Simulation summary

Q: What does MACE-MPA-0 (machine-learned potential) give for PdPt3S3Te (space group Pm, no. 6)?
A: The enthalpy of formation is -0.35 eV atom⁻¹.

Q: What does DFT-PBEsol give for lanthanum aluminum oxide (space group P3m1, no. 156)?
A: The enthalpy of formation is -2.79 eV atom⁻¹.
Experimentally, La2Al2O6 (R-3c) has a formation enthalpy of -3588 kJ/mol (298 K).

Task: estimate the DFT-r2SCAN result for Cd3S2Se (space group P3m1, no. 156).
Answer: enthalpy of formation -0.78 eV atom⁻¹

Q: What does PBE+U give for Ca3SmMn4O12 (space group Pm, no. 6)?
A: The enthalpy of formation is -2.65 eV atom⁻¹.

Q: What does LAK give for Cd5Zn3Te8 (space group Cm, no. 8) (remark: doubtful: it includes the strain energy of another functional's geometry)?
A: The enthalpy of formation is -0.60 eV atom⁻¹.

Task: estimate the DFT (LDA) result for W2S3Te (space group P-3m1) (P3m1 order with 5% unlike pairs).
Answer: enthalpy of formation -0.73 eV atom⁻¹

Q: What does DFT-PBEsol give for Ti2ZrO6 (space group Immm)?
A: The enthalpy of formation is -3.09 eV atom⁻¹.

Q: What does DFT-PBE give for Hf3P2S3 (space group P-62m) (remark: doubtful: it includes the strain energy of another functional's geometry)?
A: The enthalpy of formation is -1.13 eV atom⁻¹.